Computed values

When 4H hexagonal CdTiO3 (stress-free, space group Cc) is calculated with r2SCAN+rVV10 (remark: not checked against measurements; the 4H hexagonal cell's phonons weren't tested), the mean Cd–X distance (X = bonded atom) is 2.275 Å, the effective number of nearest neighbors around Cd is 5.1, the mean Ti–X distance (X = bonded atom) is 1.955 Å and the effective number of nearest neighbors around Ti is 5.7.